bixbyite indium oxide, N–Zn defect pair (N_O–Zn_In), charge +1, spin 1/2, on the In site with 6 O at a mean 2.19 Å, about C1 symmetry, nucleus: In with 5 O at 2.12 to 2.24 Å and 1 N at 2.29 Å, 2.29 Å from the atom with the most spin / DD-PBE0 on HSE06 geometries (remark: the isotropic part lacks core polarization) / A_iso(¹¹⁵In) -103 MHz / b(¹¹⁵In) (A∥ = a + 2b) 3.13 MHz